Simulation summary

| compound | system | method | remark | out-of-plane internal field E$_{int}$ in the film (positive if parallel to the polarization) [MV/cm] |
|---|---|---|---|---|
| shorted capacitor of polar (Pca21) Hf0.5Zr0.5O2 (001) on Ti-ended TiN(111) and under W(110) | 8 cation planes thick, ordered alloy, rock-salt TiN and bcc W strained to fit the film, abrupt single-domain model, polarization counted from cubic fluorite, polarized toward the top interface | r2SCAN+rVV10 | not checked against measurements | 4.3 |
| short-circuited TiB$_{2}$/wz-AlN/TiB$_{2}$ heterostructure (B-terminated electrodes, all layers (0001)-oriented) | film thickness 8 cation planes, AlB$_{2}$-structured TiB$_{2}$ strained in-plane to match the film, atomically sharp interfaces, single-domain state | PBEsol on r2SCAN+rVV10 geometries | not checked against measurements | 6.8 |
| wurtzite AlN(0001) thin-film capacitor with its top and bottom Pt(111) electrodes shorted together | idealized single-domain stack with sharp interfaces, film of 12 cation planes, its in-plane lattice imposed on cubic close-packed Pt | LDA on r2SCAN+rVV10 geometries | not checked against measurements; an electrode reconstructed | -0.4 |
| a shorted capacitor of polar (Pca21) ZrO2 (111) between Mo(111) electrodes | 6 cation planes thick, bcc Mo strained to fit the film, abrupt single-domain model, polarization counted from cubic fluorite | RPBE on r2SCAN+rVV10 geometries | not checked against measurements; the electrode is strained by up to 6.8% | 2.0 |
| wurtzite Al$_{0.67}$Sc$_{0.33}$N(0001) thin-film capacitor with its top and bottom Al(111) electrodes shorted together | 8 cation layers thick, ordered alloy with minority cations in zigzag chains, fcc Al strained to match the film, abrupt interfaces, single domain | TASK on r2SCAN+rVV10 geometries | not checked against measurements; an electrode reconstructed | 1.2 |
| a shorted capacitor of wurtzite Al0.67Sc0.33N (0001) between Pt(111) electrodes | 8 cation planes thick, ordered alloy with zigzag chains of the rarer cation, at +1% biaxial strain, fcc Pt strained to fit the film, abrupt single-domain model | TASK on r2SCAN+rVV10 geometries | not checked against measurements | 1.3 |
| a shorted capacitor of tetragonal (P4mm) PbTiO3 (001) between Cr(001) electrodes | 17 cation planes thick, ending in PbO, bcc Cr strained to fit the film, abrupt single-domain model | RPBE on r2SCAN+rVV10 geometries | not checked against measurements; carriers spilled into the film in r2SCAN+rVV10, so barriers and fields reflect a pinned band edge, not the interface | 0.5 |
| a shorted capacitor of polar (Pca21) Hf0.5Zr0.5O2 (001) between Mo(110) electrodes | 8 cation planes thick, ordered alloy, bcc Mo strained to fit the film, abrupt single-domain model, polarization counted from cubic fluorite, with 1/6 O removed for each outermost cation at its top interface, polarized away from the top interface | TASK on r2SCAN+rVV10 geometries | not checked against measurements | -1.5 |
| a shorted capacitor of tetragonal (P4mm) BaTiO3 (001) between Au(001) electrodes | 17 cation planes thick, ending in TiO2, fcc Au strained to fit the film, abrupt single-domain model | TASK on r2SCAN+rVV10 geometries | not checked against measurements; sensitive to the k-mesh; carriers spilled into the film in r2SCAN+rVV10, so barriers and fields reflect a pinned band edge, not the interface | -0.7 |
| orthorhombic (Pca2_1) Hf$_{0.5}$Zr$_{0.5}$O$_{2}$(001) ferroelectric capacitor with W(110) electrodes at zero bias | 8 cation layers, chemically ordered alloy, body-centered cubic W strained into lattice match with the film, sharp-interface monodomain model, P relative to Fm-3m fluorite, top-interface H excess of 1/2 per terminating cation, polarized from top to bottom | r2SCAN+rVV10 | not checked against measurements | 0.4 |
| short-circuited SrNbO$_{3}$/PbZr$_{0.5}$Ti$_{0.5}$O$_{3}$/SrNbO$_{3}$ (001) capacitor with a tetragonal P4mm film and SrO-terminated electrodes | 17 cation planes thick, ending in (Zr,Ti)O2, ordered alloy, cubic perovskite SrNbO3 strained to fit the film, abrupt single-domain model | LDA on r2SCAN+rVV10 geometries | not checked against measurements; sensitive to the k-mesh; carriers spilled into the film in r2SCAN+rVV10, so barriers and fields reflect a pinned band edge, not the interface | -2.3 |
| a shorted capacitor of polar (Pca21) Hf0.5Zr0.5O2 (001) between Re(0001) electrodes | 8 cation planes thick, ordered alloy, hcp Re strained to fit the film, abrupt single-domain model, polarization counted from cubic fluorite | r2SCAN+rVV10 | not checked against measurements; the electrode is strained by up to 5.5% | 3.4 |
| wurtzite Al$_{0.67}$Sc$_{0.33}$N(0001) thin-film capacitor with its top and bottom Mo(110) electrodes shorted together | 8 cation planes thick, ordered alloy with zigzag chains of the rarer cation, bcc Mo strained to fit the film, abrupt single-domain model, with 2/3 N added for each outermost cation at its top interface, polarized toward the top interface | TASK on r2SCAN+rVV10 geometries | not checked against measurements | 3.6 |
| TaN/Al$_{0.67}$Sc$_{0.33}$N/TaN stack in short circuit ((0001)-oriented wurtzite film, N-terminated (111) electrodes) | 8-cation-layer film, minority cations ordered in zigzag chains, NaCl-type TaN electrodes strained to the film's lattice, monodomain, sharp interfaces | PBEsol on r2SCAN+rVV10 geometries | not checked against measurements; the electrode is strained by up to 5.4%; an electrode reconstructed | -0.4 |
| orthorhombic (Pca2_1) Hf$_{0.5}$Zr$_{0.5}$O$_{2}$(111) ferroelectric capacitor with Ru(0001) electrodes at zero bias | 6 cation planes thick, ordered alloy, hcp Ru strained to fit the film, abrupt single-domain model, polarization counted from cubic fluorite, with 1/2 O added and 1/2 H added for each outermost cation at its top interface, polarized toward the top interface | PBEsol on r2SCAN+rVV10 geometries | not checked against measurements; the film became distorted at an interface | 3.9 |
| IrO$_{2}$/o-HfO$_{2}$/IrO$_{2}$ stack in short circuit ((001)-oriented Pca2_1 film, O-terminated (100) electrodes) | 8 cation planes thick, rutile IrO2 strained to fit the film, abrupt single-domain model, polarization counted from cubic fluorite | r2SCAN+rVV10 | not checked against measurements; the electrode is strained by up to 5.1%; the film became distorted at an interface | -10.9 |
| a shorted capacitor of polar (Pca21) HfO2 (001) between Mo(110) electrodes | 6 cation planes thick, bcc Mo strained to fit the film, abrupt single-domain model, polarization counted from cubic fluorite | TASK on r2SCAN+rVV10 geometries | not checked against measurements; the film is so thin that its interfaces distort its middle | 1.8 |
| short-circuited Rh/o-ZrO$_{2}$/Rh heterostructure (polar Pca2_1 phase, all layers (111)-oriented) | single-domain slab with 6 cation planes, fcc rhodium strained to fit it, atomically abrupt interfaces, polarization measured from the cubic fluorite structure | r2SCAN+rVV10 | not checked against measurements | 0.8 |
| short-circuited SrRuO$_{3}$/BaTiO$_{3}$/SrRuO$_{3}$ (001) capacitor with a tetragonal P4mm film and SrO-terminated electrodes | 17 cation planes thick, ending in TiO2, cubic perovskite SrRuO3 strained to fit the film, abrupt single-domain model, with Zr in place of all the outermost cations at its top interface, polarized away from the top interface | RPBE on r2SCAN+rVV10 geometries | not checked against measurements; a band edge is near the Fermi level in r2SCAN+rVV10, so carriers may spill into the film | -1.7 |
| a shorted capacitor of polar (Pca21) Hf0.5Zr0.5O2 (001) between Nb-ended NbN(111) electrodes | 8 cation planes thick, ordered alloy, rock-salt NbN strained to fit the film, abrupt single-domain model, polarization counted from cubic fluorite | RPBE on r2SCAN+rVV10 geometries | not checked against measurements; an electrode reconstructed; a band edge may be pinned at the Fermi level | -3.2 |
| short-circuited SrIrO$_{3}$/PbTiO$_{3}$/SrIrO$_{3}$ (001) capacitor with a tetragonal P4mm film and SrO-terminated electrodes | 17 cation layers, TiO$_{2}$-terminated, cubic perovskite SrIrO$_{3}$ strained to match the film, abrupt interfaces, single domain | LDA on r2SCAN+rVV10 geometries | not checked against measurements; carriers spilled into the film in r2SCAN+rVV10, so barriers and fields reflect a pinned band edge, not the interface | -3.8 |
| Pca2_1 HfO$_{2}$(111) ferroelectric capacitor with N-terminated VN(111) electrodes under short-circuit boundary conditions | 6-cation-layer film, NaCl-type VN coherently strained to it, single domain, atomically abrupt interfaces, cubic fluorite as the polarization reference | PBEsol on r2SCAN+rVV10 geometries | not checked against measurements; the electrode is strained by up to 7.3%; an electrode reconstructed; sensitive to the k-mesh; sensitive to spin | 0.8 |
| TiN/o-Hf$_{0.5}$Zr$_{0.5}$O$_{2}$/TiN stack in short circuit ((001)-oriented Pca2_1 film, Ti-terminated (111) electrodes) | 8 cation planes thick, ordered alloy, at -2% biaxial strain, rock-salt TiN strained to fit the film, abrupt single-domain model, polarization counted from cubic fluorite | r2SCAN+rVV10 | not checked against measurements | -2.4 |
| a shorted capacitor of tetragonal (P4mm) KNbO3 (001) between V(001) electrodes | 17 cation planes thick, ending in NbO2, bcc V strained to fit the film, abrupt single-domain model | r2SCAN+rVV10 | not checked against measurements; the electrode is strained by up to 5.8%; sensitive to spin; carriers spilled into the film in r2SCAN+rVV10, so barriers and fields reflect a pinned band edge, not the interface | -2.3 |